Simulation summary

Q: What does r²SCAN+rVV10 give for tetragonal Ba4BiSbN (No. 107)?
A: The formation energy is -1.06 eV per atom.